the reaction Ir(CH2CHCH2)(CO)3* → Ir(CH2CHCH)(CO)3* + H* on Ir(111) precovered with 7.4 O per nm², 1.61 nm² cell by harmonic transition-state theory on r2SCAN+rVV10//rev-vdW-DF2 (remark: the same calculation in rev-vdW-DF2 missed its lab check on clean surfaces' barriers; a ligand is bound by another atom than usual; an adsorbed state may be short-lived; the barrier may be far too high, as the path may not begin at the reactant's lowest pose; may be too fast, as any rise to the separated fragments isn't counted) -> log₁₀ of the forward rate constant k_f (s⁻¹) at 200 °C 2.0, log₁₀ of the forward rate constant k_f (s⁻¹) at 300 °C 4.0, log₁₀ of the forward rate constant k_f (s⁻¹) at 400 °C 5.4
the reaction Al(CH3CH(CH2)CH3)2(Cp)* → Al(CH3CH(CH2)CH3)2* + (Cp)* on Al-terminated NiAl(100) by harmonic transition-state theory on optB88-vdW//rev-vdW-DF2 (remark: the same calculation in rev-vdW-DF2 missed its lab check on barriers; a bond is so stretched that an adsorbate may be little more than its pieces; an adsorbate's ring lies on the surface, and has nearly left its metal; the barrier may be far too high, as the path may not begin at the reactant's lowest pose; the path may not begin at the reactant's pose) -> log₁₀ of the forward rate constant k_f (s⁻¹) at 200 °C -0.5, log₁₀ of the forward rate constant k_f (s⁻¹) at 300 °C 1.9, log₁₀ of the forward rate constant k_f (s⁻¹) at 400 °C 3.5
reaction Ru(dmbd)(CO)3* + O* → Ru(dmbd)(CO)2* + CO2* on Ru(10-15) precovered with 5.9 O per nm², 1.69 nm² cell, dmbd: 2,3-dimethylbutadiene by harmonic transition-state theory on r2SCAN+rVV10//rev-vdW-DF2 (remark: the same calculation in rev-vdW-DF2 missed its lab check on clean surfaces' barriers; the layer rearranges into a higher form than its reference, and a lower one may exist; the search may have missed a lower arrangement of the layer; may be too fast, as any rise to the separated fragments isn't counted) -> log₁₀(k_1/s⁻¹), forward step, per site with θ = 1 for each adsorbed reactant, T = 200 °C 0.8, log₁₀(k_1/s⁻¹), forward step, per site with θ = 1 for each adsorbed reactant, T = 300 °C 2.9, log₁₀(k_1/s⁻¹), forward step, per site with θ = 1 for each adsorbed reactant, T = 400 °C 4.4
the reaction Al(CH3)2Cl* + CuI* → Al(CH3)2ClI* + Cu* on Al/Cu-terminated θ-CuAl2(101) by harmonic transition-state theory on optB88-vdW//rev-vdW-DF2 (remark: the same calculation in rev-vdW-DF2 missed its lab check on barriers; only an estimate, as no saddle converged; further bonds break past the saddle) -> log₁₀(k_1/s⁻¹), forward step, per site with θ = 1 for each adsorbed reactant, T = 200 °C 7.1, log₁₀(k_1/s⁻¹), forward step, per site with θ = 1 for each adsorbed reactant, T = 300 °C 7.9, log₁₀(k_1/s⁻¹), forward step, per site with θ = 1 for each adsorbed reactant, T = 400 °C 8.5, 300 °C reverse rate constant per site at unit coverages, log10(k/s⁻¹) 11.3